Calculated properties

Within PET-MAD-S 1.6 (machine-learned potential), Zn2CdSe2Te (Cmc21) is found to have a bulk modulus B of 51 GPa.
BaCa₂Mg (P4/mmm) was studied in GGA-PBEsol, where its wavenumber of the lowest-lying optical phonon at the Brillouin zone centre (negative if imaginary) equals 56.41 1/cm, its 300 K lattice-scattering resistivity in the basal plane equals 53.84 μΩ-cm, its ρc (phonon-limited, 300 K) equals 67.38 μΩ-cm, its EPC constant λ equals 0.729 and its electron mean free path at 300 K equals 4.420 nm.